Simulation summary

4H-CSi (space group P6_3mc), C antisite on the Si site adjacent to a Si vacancy (C_{Si}–V_{Si}), Si(h)–Si(h) pair, M = 1 μB (q = +1), M = 0 μB (q = 0) by HSE06 + one-dimensional multiphonon theory (remark: the same atoms are lower as another defect; may be a broken-symmetry spin state; the spin is unsure; the carrier changes its orbital on the way; from an extrapolated curve; other routes probably dominate; such values missed their lab check badly, and real capture can be far faster) => electron trapping cross-section at room temperature, direct multiphonon mechanism, trap charge +1 before capture 2.1e-18 cm², electron trapping cross-section at 150 K, direct multiphonon mechanism, trap charge +1 before capture 1.3e-19 cm², electron trapping cross-section at 450 K, direct multiphonon mechanism, trap charge +1 before capture 1.2e-17 cm², nonradiative electron capture coefficient at room temperature, direct multiphonon emission, for a center initially in charge state +1 4.2e-11 cm³/s, thermal activation energy of σ_n near 300 K, electron capture at q = +1 0.12 eV
GaN, substitutional Fe impurity at the Ga site adjacent to a Ga vacancy (Fe_{Ga}–V_{Ga}), total magnetic moment 5 μB for q = -1 and 6 μB for q = -2 by HSE06 + one-dimensional multiphonon theory (remark: may be a broken-symmetry spin state; the spin is unsure; the carrier's state changes on the way, so the curve is extrapolated; from an extrapolated curve; such values missed their lab check badly, and real capture can be far faster) => electron trapping cross-section at room temperature, direct multiphonon mechanism, trap charge -1 before capture 9.5e-22 cm², electron trapping cross-section at 150 K, direct multiphonon mechanism, trap charge -1 before capture 1.3e-22 cm², electron trapping cross-section at 450 K, direct multiphonon mechanism, trap charge -1 before capture 4.7e-21 cm², nonradiative electron capture coefficient at room temperature, direct multiphonon emission, for a center initially in charge state -1 2.5e-14 cm³/s, thermal activation energy of σ_n near 300 K, electron capture at q = -1 0.09 eV